Computed values

We ran r2SCAN+rVV10 on rev-vdW-DF2 geometries on an ordered monolayer of the thiol C7H8S (R-SH → RS* + ½ H2, R = benzyl) on bare Ir(111) (4.49 molecules per nm², 2 per cell) (remark: not checked against measurements; a thicker slab probably binds a little more strongly) and found that its SAM formation energy per molecule vs the unfunctionalized surface and gas-phase precursor (negative if exothermic) is -2.20 eV.